Simulation summary

At the r2SCAN meta-GGA level, orthorhombic V<sub>3</sub>B<sub>4</sub> (vanadium boride) in Immm, no. 71 (+3% [001] uniaxial strain, lateral dimensions fixed) (remark: doubtful) shows an energy relative to the unstrained cell of 14.93 meV/atom.

According to PET-OMAD-S (machine-learned potential), tetragonal BaMnNiP<sub>2</sub> (barium manganese nickel phosphide) in I-4m2, no. 119 (applied [001]–[100] shear of +3%) has an energy relative to the unstrained cell of 2.069 meV/atom and a shear stress of 1.222 GPa.

At the WC level, trigonal SnGe<sub>3</sub>C<sub>2</sub> in P3m1, no. 156 shows a density of states within about 0.2 eV of the Fermi level of 0.127 states/eV per atom.

According to HSE06+D3, monoclinic C<sub>6</sub>H<sub>4</sub>N<sub>2</sub>O in P2<sub>1</sub>/c, no. 14 (at p = 2 GPa) has a longest distance from O to its first shell of neighbours of 1.285 Å and a change in volume of -9.876 %.

According to DFT (PBEsol), tetragonal Nb<sub>5</sub>Mo<sub>3</sub> intermetallic in P4/mmm, no. 123 (-1.6% uniaxial deformation along [001]) has a volume of 16.4 Å³/atom.

According to MS-PBEl, monoclinic Ag<sub>4</sub>Bi intermetallic in C2/m, no. 12 has a density of states within about 0.2 eV of the Fermi level of 0.261 states/eV per atom.

At the DFT (PBEsol) level, trigonal SrYZn<sub>2</sub>Ga<sub>2</sub> intermetallic in P-3m1, no. 164 shows a calculated band gap of 0.00 eV.

According to SCAN, trigonal InGaAlP<sub>3</sub> (indium gallium aluminum phosphide) in P3m1, no. 156 (lattice parameters set to InGaAlAs<sub>3</sub> values) has a calculated smallest direct gap of 0.900 eV.

According to HSE06 hybrid DFT, monoclinic NaGaCr<sub>2</sub>O<sub>8</sub> (sodium gallium chromium oxide) in C2/m, no. 12 (biaxially strained by +1.2% in the (100) plane) has a calculated band gap of 3.67 eV.

At the r2SCAN meta-GGA level, rhombohedral TiHfN<sub>2</sub> (titanium hafnium nitride) in R-3m, no. 166 (at p = 6 GPa) shows a lattice constant a of 3.095 Å, a lattice constant c of 15.00 Å, a density of 10.18 g/cm³, a mean distance to the nearest neighbour of 2.171 Å, a shortest distance from Hf to its first shell of neighbours of 2.201 Å and a longest distance from Hf to its first shell of neighbours of 2.201 Å.

According to r2SCAN meta-GGA, monoclinic Y<sub>2</sub>NiZn intermetallic in P2<sub>1</sub>/m, no. 11 (+0.8% uniaxial deformation along [001]) has a longest distance from Y to its first shell of neighbours of 3.136 Å and a mean transverse strain of -0.289 %.

At the DFT (PBEsol) level, RbCuWO4 in I-4 (+3% biaxial strain in the (001) plane) shows a volume of 19.3 Å³/atom.